Computed values

S substituting for W at the (211) twin boundary in C11b WSi2, substituting on the most compressed W site, one solute atom per 0.85 nm²; r2SCAN meta-GGA (remark: not checked against measurements); segregation energy from substitutional solution in the WSi₂ bulk (negative when the solute is bound) -0.78 eV